{"formula": "GaIn5Se4Te2", "case": "ultrathin sheet", "xc": "GGA-PBE", "remark": "doubtful", "electron affinity [eV]": 4.4}
{"formula": "PbSe", "case": "ultrathin sheet", "xc": "GGA-PBE", "electron affinity [eV]": 3.2}
{"formula": "Bi2GeTe4", "case": "ultrathin sheet", "xc": "GGA-PBE", "remark": "doubtful", "electron affinity [eV]": 4.9}
{"formula": "GaS", "case": "ultrathin sheet, at the lattice parameters of GaSe", "xc": "GGA-PBE", "electron affinity [eV]": 4.7}
{"formula": "BiSbSeTe2", "case": "sheet, -1.5% biaxial strain in its plane", "xc": "PBE0@PBE", "remark": "doubtful", "electron affinity [eV]": 3.7}
{"formula": "O2Sn", "case": "ultrathin sheet, uniaxial ΔL/L0 = -1% along the in-plane direction orthogonal to a shortest lattice vector", "xc": "HSE", "electron affinity [eV]": 5.1}
{"formula": "Hf2S4Se2Zr", "case": "ultrathin sheet, uniaxial strain of +1.6% parallel to the shortest primitive vector", "xc": "GGA-PBE", "electron affinity [eV]": 5.1}
{"formula": "GaTe", "case": "ultrathin sheet, biaxially strained in plane by +1%", "xc": "HSE06@PBE", "electron affinity [eV]": 3.6}